Simulation summary

formula, case, theory, remark, result
V_O + 2 F near the a-Al2O3/a-InGaZnO4 interface, "z = 6.4 Å into amorphous InGaZnO4, with z = 0 at interface 1", HISS, one site in one model; the defect moves or rebonds away from this site; a lower structure may be missing; not checked against measurements, "ΔE_pass relative to F2 molecules, EF at mid-gap of a-InGaZnO4 (negative = exothermic) -4.35 eV; passivation energy, 2 HF in and H2 out, exothermic < 0, Fermi level at amorphous InGaZnO4 mid-gap 1.73 eV"
bare Cu(111) versus amorphous SiO2 with 4.1 OH per nm², "initial uptake of bis(cyclopentadienyl)cobalt with no inhibitor, precursor at 10 Pa", transition-state theory on r2SCAN+rVV10 (no better than guessing on published processes), "this method missed its lab check on sticking probabilities; first steps on ideal surfaces, not a film's selectivity; one patch of a glass that a learned potential made; the slab has a lower form; this approach missed its lab check on selectivity; uptake on Cu(111) may be too high", log10(R_Cu(111)/R_SiO2) for uptake at 150 °C 2.5; log10(R_Cu(111)/R_SiO2) for uptake at 250 °C 1.6; log10(R_Cu(111)/R_SiO2) for uptake at 350 °C 1.2